First-principles data

Formula & Space group & System & Method & Remark & Specific surface energy [J m-2] \\
\hline
rhombohedral BiKS₂ & #166 & (11-20) face, 10.2 Å film & PET-MAD-S 1.6+D3(BJ) (machine-learned potential) & - & 0.6 \\
rhombohedral CdLi₂P₂Zn & #160 & (11-20) face, 4.2 Å film & MACE-MPA-0 (machine-learned potential) & - & 0.6 \\
rhombohedral ordered Sc₀.₅Al₀.₅N & #160 & (11-20) face, 4.8 Å film & vdW-DF-cx & doubtful: it includes the strain energy of another functional's geometry & 2.0 \\
trigonal ordered CdS₀.₅Se₀.₅ & #156 & (11-20) face, 6.4 Å film & PET-OMAD-S+D3(BJ) (machine-learned potential) & - & 0.6 \\
monoclinic In₂Ni₃Sb₂ & #12 & (001) face, 9.9 Å film & DFT (LDA) & doubtful: it includes the strain energy of another functional's geometry & 0.9 \\
orthorhombic AlGa₂P₃ & #44 & (010) face, 5.8 Å film & MS2 & doubtful: it includes the strain energy of another functional's geometry & 0.9 \\
W6Cr7 & R-3m & (10-11) surface, 8.2 Å film & DFT-PBE & doubtful & 3.4 \\
orthorhombic Al₂CuMg & #63 & (001) face, 7.1 Å film & PET-OMat-S (machine-learned potential) & - & 1.4 \\
rhombohedral AlBSb₂ & #160 & (11-20) face, 8.0 Å film & DFT-r2SCAN & - & 0.5 \\
monoclinic MgS₃Zn₂ & #9 & (010) face, 11.5 Å film & DFT (LDA) & - & 0.7 \\
millerite (NiS) & R3m & (11-20) surface, 18.8 Å film & DFT-PBE & - & 0.7 \\
fcc Li & - & (110) face, 9.2 Å film & MACE-MPA-0 (machine-learned potential) & - & 0.5 \\
2H-SZn & - & (10-10) face, 9.8 Å film & DFT-PBEsol & - & 0.5 \\
cubic MoNiSi & #216 & (110) face, 7.9 Å film & PET-OMat-S (machine-learned potential) & - & 1.6 \\
MoSi2-type AlAu₂ & #139 & (001) face, 4.4 Å film & DFT-r2SCAN & doubtful: it includes the strain energy of another functional's geometry & 1.2 \\
LiZn3 & P63/mmc & (0001) surface, 8.7 Å film & DFT-PBEsol & doubtful: it includes the strain energy of another functional's geometry & 1.0 \\
LiCrSSe & R3m & (11-20) surface, 5.4 Å film & vdW-DF-cx & - & 1.1 \\
MnP-type NiSi & #62 & (001) face, 11.0 Å film & r2SCAN+rVV10 & - & 2.3 \\
monoclinic ordered In₀.₇₅Ga₀.₂₅N & #8 & (010) face, 5.2 Å film & optB88-vdW & doubtful: it includes the strain energy of another functional's geometry & 1.6 \\
marcasite FeTe2 & Pnnm & (001) surface, 5.8 Å film & SevenNet-0 (machine-learned potential) & - & 0.8 \\
tetrataenite (FeNi) & - & (110) face, 7.1 Å film & MACE-MPA-0 (machine-learned potential) & - & 2.6 \\
ZrN & P63/mmc & (10-10) surface, 5.5 Å film & DFT-PBEsol & - & 1.7 \\
monoclinic Ni₃Sn₄ & #12 & (001) face, 5.1 Å film & DFT (LDA) & doubtful: it includes the strain energy of another functional's geometry & 1.1 \\
monoclinic ordered Hg₀.₂₅Zn₀.₇₅S & #8 & (010) face, 7.7 Å film & SevenNet-0 (machine-learned potential) & - & 0.3 \\